{"formula": "Li2InBS4", "sg": "I-4", "xc": "r2SCAN", "calculated direct band gap [eV]": 3.508}
{"formula": "TiNbVW", "sg": "F-43m", "xc": "LDA", "atomic volume [A^3/atom]": 15.0}
{"formula": "ZrRu2Si", "sg": "Fm-3m", "case": "-3% strain along [001], no Poisson relaxation", "xc": "GW (G0W0 from r2SCAN)", "calculated direct band gap [eV]": 0.750}
{"formula": "CoPt8", "sg": "I4/mmm", "case": "(001) plane strained biaxially by -0.75%", "xc": "TM", "DOS near E_F (about ±0.2 eV) [states/eV per atom]": 1.126, "degree of spin polarisation around E_F [%]": -15.25, "maximum atom-resolved spin moment [μB]": 2.166}